DFT results

compound & space group & system & method & remark & result \\
\hline
PtPd$_{8}$Sn$_{2}$ & - & (001)-cut slab, thickness: approx. 12 Å, indexing: ordered cell, substitution: Ni for outermost Pd & DFT (r2SCAN) & - & density of states within about 0.2 eV of the Fermi level 0.622 states/eV per atom; spin polarisation near the Fermi level -17.63 %; largest spin moment on one atom 1.242 μB \\
ZrPdAg(110) slab & I4mm, no. 107 & 12.3 Å thin film & DFT-LDA & - & density of states within about 0.2 eV of the Fermi level 0.645 states/eV per atom \\
HfNbSnS6 & P312 & sheet, 2 layers & HSE06+D3(BJ) & - & density of states within about 0.2 eV of the Fermi level 0.146 states/eV per atom \\
Co$_{2}$BiO$_{6}$(11-20) slab & P-31m, no. 162 & 9.7 Å thin film & DFT (r2SCAN) & - & density of states within about 0.2 eV of the Fermi level 0.434 states/eV per atom; spin polarisation near the Fermi level 38.10 %; largest spin moment on one atom 1.698 μB \\
PtAu$_{3}$(11-20) slab & P-6m2, no. 187 & 8.4 Å thin film & r2SCAN+SOC & doubtful & density of states within about 0.2 eV of the Fermi level 0.429 states/eV per atom \\
Mg$_{5}$Pd$_{4}$Sn(110) slab & P4/mmm, no. 123 & 6.6 Å thin film & hybrid DFT (HSE06) & - & density of states within about 0.2 eV of the Fermi level 0.368 states/eV per atom \\
ordered SrMg$_{0.5}$Zn$_{0.5}$(110) slab & P4/mmm, no. 123 & 13.7 Å thin film & r2SCAN+SOC & - & density of states within about 0.2 eV of the Fermi level 0.826 states/eV per atom \\
RuPtZnAl(110) slab & F-43m, no. 216 & 8.5 Å thin film & rev-vdW-DF2 & doubtful & density of states within about 0.2 eV of the Fermi level 0.657 states/eV per atom \\
Au6In2Sn & C2/m & (100) surface, 8.7 Å film & hybrid DFT (HSE06) & doubtful & density of states within about 0.2 eV of the Fermi level 0.261 states/eV per atom \\
CoPtCu(100) slab & I4mm, no. 107 & 10.6 Å thin film & hybrid DFT (HSE06) & - & density of states within about 0.2 eV of the Fermi level 0.341 states/eV per atom; spin polarisation near the Fermi level -14.02 %; largest spin moment on one atom 2.352 μB \\
Ti$_{3}$In$_{2}$(0001) slab & R-3m, no. 166 & 4.9 Å thin film & hybrid DFT (HSE06) & - & density of states within about 0.2 eV of the Fermi level 0.553 states/eV per atom; spin polarisation near the Fermi level 58.39 %; largest spin moment on one atom 1.381 μB \\
ZrCoNiZn & F-43m, no. 216 & - & r2SCAN+rVV10 & - & density of states within about 0.2 eV of the Fermi level 0.807 states/eV per atom; mean Fermi velocity 3.143 10⁵ m/s \\
Hf$_{4}$TaN$_{4}$(001) slab & I4/m, no. 87 & 4.5 Å thin film & DFT (PBEsol) & - & density of states within about 0.2 eV of the Fermi level 0.496 states/eV per atom \\
Au2Cu3Al2 & - & (001) film, about 13 Å thick (on the ordered crystal's own axes), with Ga for the outermost Al & HISS & - & density of states within about 0.2 eV of the Fermi level 0.299 states/eV per atom \\
CdSn$_{3}$Se$_{4}$ & P4/mmm, no. 123 & - & r2SCAN+SOC & - & density of states within about 0.2 eV of the Fermi level 0.077 states/eV per atom \\
RuPtNi$_{2}$Al$_{4}$(110) slab & P4mm, no. 99 & 10.6 Å thin film & optB86b-vdW & - & density of states within about 0.2 eV of the Fermi level 0.448 states/eV per atom \\
PdAgS$_{4}$(010) slab & P2/c, no. 13 & 11.6 Å thin film & N12 & - & density of states within about 0.2 eV of the Fermi level 0.615 states/eV per atom \\
Mg$_{3}$Au$_{2}$Zn$_{4}$(010) slab & C2/m, no. 12 & 8.5 Å thin film & DFT (r2SCAN) & doubtful & density of states within about 0.2 eV of the Fermi level 0.452 states/eV per atom \\
TiAlNb$_{2}$C$_{4}$(010) slab & C2/m, no. 12 & 4.6 Å thin film & DFT (r2SCAN) & - & density of states within about 0.2 eV of the Fermi level 0.450 states/eV per atom \\
V$_{3}$Mo(100) slab & Immm, no. 71 & 9.0 Å thin film & WC & - & density of states within about 0.2 eV of the Fermi level 1.473 states/eV per atom \\
Nb$_{4}$Mo & I4/m, no. 87 & - & DFT (r2SCAN) & - & density of states within about 0.2 eV of the Fermi level 1.123 states/eV per atom \\
ZrNbGa(100) slab & I4/mmm, no. 139 & 5.7 Å thin film & hybrid DFT (HSE06) & - & density of states within about 0.2 eV of the Fermi level 0.855 states/eV per atom \\
ScHf3Pt2 & - & (110) film, about 8 Å thick (on the ordered crystal's own axes) & DFT (r2SCAN) & - & density of states within about 0.2 eV of the Fermi level 0.793 states/eV per atom \\
ZrInTe(100) slab & I4/mmm, no. 139 & 4.0 Å thin film & r2SCAN+SOC & - & density of states within about 0.2 eV of the Fermi level 1.062 states/eV per atom \\